First-principles data

MgHg3Te4 (P-43m) by PET-OMat-S (machine-learned potential) => mixing energy relative to MgTe and HgTe in the F-43m structure 10.54 meV/atom